First-principles data

* OH–Si(111) with one OH on every atop site, band of the Si-O stretch of OH bonded to Si (5 modes per cell) at the reacting site before the step O-H* + SiMe3(NMe2) → O-SiMe3* + HNMe2, 1.2 nm² surface cell: r2SCAN+rVV10 (remark: an idealized termination) ω_harm (lowest mode of the band) 795 1/cm, highest harmonic frequency in the band 833 1/cm
* BN (space group F-43m), interstitial B, net spin 0 μB at charge +3 and 1 μB at charge +2: HISS (remark: one charge is never the lowest (negative U); one vibration describes it poorly; from an extrapolated curve; such values missed their lab check) Huang–Rhys factor S for relaxation in charge state +2 from the geometry of charge state +3 36
* EtSH adsorbed on bare amorphous Al2O3, coverage 0.90 per nm², reacted: split into C2H5S (on Al) and H (on O), 1 S-H bond opened: ωB97M-V//r2SCAN+rVV10 (remark: not checked against measurements; one small patch, and a learned potential made the glass; other products may be lower) reaction energy for chemisorption from the gas, with reaction at the surface (negative = exothermic) -1.78 eV
* MnCl2(10-14) facet, reaction Mn(OCH3)* + Cl* → Mn vacancy + MnCl(OCH3)(g) at a top Mn atom (originally bonded to 5 Cl), 1.58 nm² supercell: rev-vdW-DF2//r2SCAN+rVV10 (remark: not checked against measurements) energy required for desorption of the etch product 2.59 eV
* a-InGaZnO (In:Ga:Zn = 1:1:2), O atom (bonded to 2 In and 2 Zn at 1.97 to 2.15 Å), defect-free, melt-quenched sample 8: HSE06 on r2SCAN geometries (remark: such values missed their lab check; a learned potential made the glass) C_Q (e²qQ/h) of ¹⁷O -2.32 MHz
* gaseous NbF4(NEtMe), name: (ethylmethylamido)tetrafluoroniobium: ωB97X-D3(BJ) θ_max(F–Nb–N) 110 °
* adsorbate-free Ir (111) facet, surface Ir atom (bonded to 9 Ir, and to Se of the adsorbate; 0.1 Å above the adsorbate-free surface's top heavy atom) beside intact adsorbed H2Se, surface coverage 0.98 nm⁻²: r2SCAN on r2SCAN+rVV10 geometries (remark: at best metastable, as a reacted form is lower) ground-state Bader charge of Ir -0.07 e, Bader charge of Ir with the core hole (hole charge included) -0.21 e
* monoclinic HfO2 (space group P21/c), Mg on Hf's site next to S on O's site, charge +1, spin 1/2, on the O site with 3 Hf at a mean 2.08 Å, about C1 symmetry, nucleus: Mg with 6 O at 2.00 to 2.47 Å and 1 S at 2.43 Å, part of the defect, 2.43 Å from the atom with the most spin: DD-PBE0 on HSE06 geometries (remark: this charge is never the stable one) integrated spin magnetization in the atom's Voronoi volume -0.001 electrons
* N2 adsorbed on the Al(CH3)-precovered (5.5 nm⁻²), Al/Co-terminated CoAl(110) surface, supercell area of 0.91 nm²: rev-vdW-DF2 shortest adsorbate-to-substrate N–Co bond distance 1.77 Å, internal N-N bond length of the adsorbate 1.13 Å
* In-Ga-O in the amorphous phase (In:Ga at. ratio 1:1), metal with a share of the trapped electrons at an O vacancy holding one H (charge -1; with two electrons trapped on metals): LAK on r2SCAN geometries (remark: such values missed their lab check, which had only other elements; a learned potential made the glass; some sites may ionize in a larger cell; some sites aren't minima in HSE06; some sites include a lasting rearrangement of the glass; most sites are probably less stable than at charge +1) average magnitude of C_Q = e²qQ/h for ¹¹⁵In over 36 sites where the species is In 295 MHz, minimum magnitude of the ¹¹⁵In quadrupolar coupling constant C_Q over 36 In sites 133 MHz, largest ¹¹⁵In NMR quadrupolar coupling magnitude C_Q among 36 sites where the atom in question is indium 508 MHz, SD (1σ) of abs(C_Q) for ¹¹⁵In over 36 In sites 88 MHz, 3-site mean of the magnitude of C_Q = eQV_zz/h for In-115 bound to 2 O 420 MHz, 9-site mean of the magnitude of C_Q = eQV_zz/h for In-115 bound to 3 O 292 MHz
* Ga-Zn-O in the amorphous phase (Ga:Zn at. ratio 1:2), Ga atom (bonded to 4 O; 3.70 Å from the defect) at an O vacancy holding one H (charge -1; as H on metal; the missing O was bonded to 1 Ga and 3 Zn; nearest metals Zn at 1.8 Å, Zn at 1.9 Å, Zn at 1.9 Å, Ga at 2.3 Å and Zn at 3.2 Å): HSE06 on r2SCAN geometries (remark: such values missed their lab check; a learned potential made the glass; metals trap two of the electrons, and in HSE06 such forms are almost never as stable as charge +1; the sign means little, as η is near 1) ⁷¹Ga quadrupole coupling constant (C_Q) -13.7 MHz
* B on Si's site with added H near the interface of HfO2 on Si(001), 8.6 Å into the Si from interface 1, the upper (001) face of Si against HfO2: HISS (remark: one site in one model; shallow levels aren't counted) q for all EF within the Si band gap 0.00 e